First-principles data

NbSi$_{2}$Ti$_{2}$ in #127 | revTPSS | density of states within about 0.4 eV of the Fermi energy: 0.506 states/eV per atom
Al$_{4}$Ir$_{2}$LaPd in #166, (10$\bar{1}$0) slab, d$_{slab}$ = 3.7 Å | DFT (r2SCAN) | work function: 3.75 eV